First-principles data

1. Cu3BO3 (R-3c, #167): DFT-r2SCAN shear modulus 26 GPa, Young's modulus 70 GPa
2. CuAuIn2Te4 (P-42m, #111): r²SCAN+rVV10 shear modulus 12.7 GPa, Young's modulus 33.4 GPa
3. Hf2Be4O (P-6m2, #187): DFT-r2SCAN shear modulus 112.4 GPa, Young's modulus 267 GPa
4. KIr2SnSb (P4/nmm, #129): DFT-r2SCAN shear modulus 20 GPa, Young's modulus 50 GPa
5. V3Re5B4 (P1, #1): DFT-r2SCAN shear modulus 188 GPa, Young's modulus 477 GPa
6. LiTcPt2 (P-6m2, #187): DFT-r2SCAN shear modulus 73 GPa, Young's modulus 190 GPa
7. CsInTe2 (I4/mcm, #140): r²SCAN+rVV10 shear modulus 12 GPa, Young's modulus 29 GPa
8. TlUO3 (Fd-3m, #227): DFT-r2SCAN shear modulus 44 GPa, Young's modulus 115 GPa
9. Ti5ON4 (I4/mmm, #139): DFT-PBE shear modulus 162 GPa, Young's modulus 404 GPa
10. MnO3 (P4/mmm, #123): r²SCAN+U shear modulus 41 GPa, Young's modulus 112 GPa
11. LuMgAl (P-62m, #189), NM calculation: DFT-r2SCAN shear modulus 50 GPa, Young's modulus 119 GPa
12. RbTiO2F (Pmm2, #25): DFT-r2SCAN shear modulus 32 GPa, Young's modulus 80 GPa